DFT results

compound & space group & system & method & remark & result \\
\hline
BiIn2Te4 & I4/m, tetragonal & - & r²SCAN+rVV10 & - & calculated VBM–CBM gap 0.61 eV \\
ZnInON & Pca21, orthorhombic & - & hybrid DFT (HSE06) & - & calculated VBM–CBM gap 1.34 eV \\
Lu11Y12ZrO26(O2)11 & P1, triclinic & - & DFT (r2SCAN) & the magnetic order is undecided & net spin moment 0.01 μB per atom \\
Sc2Ta3Ge4 & Pnma & (010) surface & DFT (r2SCAN) & on (010), O next to Sc and Ta, H to Ge and Ta & r2SCAN activation energy for dissociation of adsorbed H2O 0.27 eV; transition-state energy E_TS for dissociative adsorption of H2O (r²SCAN) -0.831 eV; final-state energy for H2O dissociation onto adjacent sites (r2SCAN) -2.05 eV \\
ZrAu4 & Pnma, orthorhombic & (1 0 1)-oriented surface & DFT (r2SCAN) & - & WF 4.91 eV \\
SnSe3 & P21/m & - & r²SCAN+rVV10 & - & atomic volume 27.6 Å^3/atom \\
Ti2Ge3 & Cmce, orthorhombic & - & DFT (r2SCAN) & - & atomic volume 16.8 Å^3/atom \\
Pd6S & P21/c, monoclinic & - & DFT (r2SCAN) & - & heat of formation -0.13 eV atom⁻¹ \\